Computed values

DFT-PBEsol gives Zr4N2AsSb [P-6m2] an elastic tensor component C33 of 282.6 GPa, an elastic tensor component C44 of 131.6 GPa, a Hill-averaged Poisson ratio of 0.305, a speed of sound (longitudinal, polycrystalline) of 6.002 km s⁻¹, a S-wave velocity of the polycrystalline material of 3.177 km s⁻¹ and a Debye characteristic temperature from elastic data of 417.9 K.